With r²SCAN+rVV10, we obtain for monoclinic TmNa$_2$SbSe$_4$ (space group No. 10) a valence-band hole effective mass at an angle of 6° to a of 0.23 m_0, a m$_h$* (∥ b) of 1.0 m_0 and a hole effective mass at 6° from the c* axis of 1.2 m_0. With DFT (r2SCAN), we obtain for monoclinic ZrPO$_4$ (space group No. 8) an effective mass of holes at 8° to the c-axis of 1.4 m_0, a m$_h$* (∥ b) of 5.9 m_0 and a hole eff. mass (8° from bc-plane normal) of 7.7 m_0. With r²SCAN+U+rVV10, we obtain for WHCl6 (space group P-1) a hole eff. mass (3° from bc-plane normal) of 4.5 m_0, a m$_h$* (20° from b*) of 7.7 m_0 and an effective mass of holes at 16° to the c-axis of 12 m_0. Calculations on triclinic C$_{12}$H$_{12}$O$_3$SeW (space group No. 2) with r²SCAN+rVV10 yield a hole eff. mass (8° from [01$\bar{1}$]) of 45 m_0. With DFT (r2SCAN), we obtain for monoclinic TlSbB$_2$O$_6$ (space group No. 9) a m$_h$* (∥ b) of 3.1 m_0, a valence-band hole effective mass at an angle of 16° to a of 4.8 m_0 and a hole effective mass at 16° from the c* axis of 6.7 m_0. With r²SCAN+rVV10, we obtain for FrKTl2Cl8 (space group I-4) a basal-plane hole effective mass of 9.9 m_0 and a hole effective mass along the c axis of 25 m_0. Calculations on monoclinic C$_8$H$_{13}$ClN$_2$O$_4$Pd (space group No. 11) with r²SCAN+rVV10 yield a m$_h$* along a of 8.4 m_0. Calculations on monoclinic Ni$_3$Li$_3$O$_3$F$_5$ (space group No. 8) with r²SCAN+U yield a valence-band hole effective mass at an angle of 5° to a of 1.3 m_0, a m$_h$* (∥ b) of 2.7 m_0 and a hole effective mass at 5° from the c* axis of 15 m_0. With r²SCAN+rVV10, we obtain for orthorhombic C$_6$H$_8$Cl$_8$N$_4$Pt (space group No. 58) a hole effective mass along the c axis of 2.3 m_0 and a m$_h$* along a of 30 m_0. Calculations on RaSn2Cl6 (space group C2/m) with r²SCAN+rVV10 yield a m$_h$* (∥ b) of 1.1 m_0, an effective mass of holes at 6° to the c-axis of 1.6 m_0 and a hole eff. mass (6° from bc-plane normal) of 9.6 m_0. With DFT (r2SCAN), we obtain for monoclinic Cu2SiS3 (space group Cc) a hole effective mass at 8° from the c* axis of 0.68 m_0, a m$_h$* (∥ b) of 1.7 m_0 and a valence-band hole effective mass at an angle of 8° to a of 2.8 m_0. With DFT (r2SCAN), we obtain for tetragonal NdPr$_4$N$_5$ (space group No. 79) a basal-plane hole effective mass of 0.46 m_0 and a hole effective mass along the c axis of 0.49 m_0.